Simulation summary

## nitrogen incorporated in place of oxygen in a low-density amorphous InGaZnO4 network (mass density 4.75 g/cm³), at an O site originally bonded to Zn at 2.06 Å, In at 2.07 Å, In at 2.09 Å
r2SCAN results
remark: a learned potential made the glass; not checked against measurements, and a related check on crystals missed; the RPA puts such levels lower in energy; one site in one model
(+/-) defect level below the bottom of the conduction band: 0.71 eV